DFT results

| formula | space group | functional | average O-site bond length (2 nearest neighbors) [angstrom] |
|---|---|---|---|
| Si2TeO3 | C2 | PBE | 1.641 |